{"formula": "Tl3TiOF5", "sg": "P1", "case": "Nb substituting for Ti, 1 in 4", "xc": "GGA-PBEsol", "substitution energy [eV]": 2.34}
{"formula": "intermetallic NiCuAl2", "sg": "Fm-3m", "case": "zinc dopant on a copper site (Zn_Cu), 1 out of 8", "xc": "PET-OMat-S (machine-learned potential)", "substitution energy [eV]": 0.83}
{"formula": "intermetallic Pt5Pd3", "sg": "R-3m", "case": "nickel dopant on a palladium site (Ni_Pd), 1 out of 12", "xc": "GGA-PBEsol", "substitution energy [eV]": 0.00}
{"formula": "GeBi4S7", "sg": "Cm", "case": "antimony dopant on a bismuth site (Sb_Bi) (site 2 of 4), 1 out of 12", "xc": "HSE06 hybrid DFT", "remark": "doubtful: it includes the strain energy of another functional's geometry", "substitution energy [eV]": 0.22}
{"formula": "La6As2SbBi3", "sg": "P-1", "case": "Te substituting for Bi (site 2 of 2), 1 in 9", "xc": "PET-MAD-S 1.6 (machine-learned potential)", "substitution energy [eV]": -1.76}
{"formula": "manganese hafnium tungsten oxide (Mn2HfWO8)", "sg": "Cmmm", "case": "sulfur dopant on an oxygen site (S_O) (next to 2 Mn and 1 W), 1 out of 16", "xc": "SCAN+rVV10", "remark": "not the ground state; doubtful: it includes the strain energy of another functional's geometry", "substitution energy [eV]": 3.71}
{"formula": "intermetallic SrMgPt2Zn", "sg": "I-4m2", "case": "calcium dopant on a strontium site (Ca_Sr), 1 out of 5", "xc": "GGA-PBEsol", "substitution energy [eV]": 0.00}
{"formula": "Y2H2ClI3", "sg": "P3m1", "case": "Se substituting for Cl, 1 in 4", "xc": "PET-OMat-S+D3(BJ) (machine-learned potential)", "substitution energy [eV]": 1.97}